Computed values

Q: What does evGW0@r2SCAN give for PNS2Cl6 (space group No. 71)?
A: The calculated bandgap is 4.6 eV.

Q: What does PET-OMat-S (machine-learned potential) give for TiW6Al (space group No. 166)?
A: The E_form is 0.0 eV/atom.